First-principles data

Cd$_{3}$In$_{2}$SiO$_{8}$ (No. 8) by PBE => harmonic average of the effective mass of holes over crystal directions 3.745 m_e
InAlP2 (P-4m2), +2% biaxial strain in the (001) plane, other dimensions held by PET-OMAD-S (machine-learned potential) => energy difference ΔE with respect to the unstrained lattice 8.916 meV/atom, average in-plane stress (σ$_{xx}$ + σ$_{yy}$)/2 (tensile > 0) 3.014 GPa
GeSi2 (P3m1), -3% uniaxial strain along [0001], other dimensions held by PBEsol => lowest q = 0 optical phonon frequency ν$_{opt}$ (minus sign if imaginary) 65.24 cm-1
Sr$_{2}$AlNbO$_{6}$ (No. 87) by PBEsol (remark: doubtful) => harmonic average of the effective mass of holes over crystal directions 1.204 m_e